Calculated properties

When Pt5PdCo4 [P4/mmm, No. 123] is calculated with r²SCAN, the imaginary part of the interband dielectric function at 0.5 eV is 74, the imaginary part of the interband dielectric function at 0.75 eV is 61, the imaginary part of the interband dielectric function at 1 eV is 43, the imaginary part of the interband dielectric function at 1.25 eV is 36, the imaginary part of the interband dielectric function at 1.5 eV is 34 and the imaginary part of the interband dielectric function at 2 eV is 26.
When GaWTi2 [P4/mmm, No. 123] is calculated with r²SCAN, the imaginary part of the interband dielectric function at 0.5 eV is 30, the imaginary part of the interband dielectric function at 0.75 eV is 28, the imaginary part of the interband dielectric function at 1 eV is 21, the imaginary part of the interband dielectric function at 1.25 eV is 19, the imaginary part of the interband dielectric function at 1.5 eV is 26 and the imaginary part of the interband dielectric function at 2 eV is 24.
When Hf3CSb [Cmcm, No. 63] is calculated with r²SCAN, the imaginary part of the interband dielectric function at 3 eV is 11 and the imaginary part of the interband dielectric function at 5 eV is 10.
We ran r²SCAN on In5CuPd6 [Immm, No. 71] and found that its imaginary part of the interband dielectric function at 0.5 eV is 50, its imaginary part of the interband dielectric function at 0.75 eV is 18, its imaginary part of the interband dielectric function at 1 eV is 7.5, its imaginary part of the interband dielectric function at 1.25 eV is 4.0, its imaginary part of the interband dielectric function at 1.5 eV is 2.7 and its imaginary part of the interband dielectric function at 2 eV is 4.6.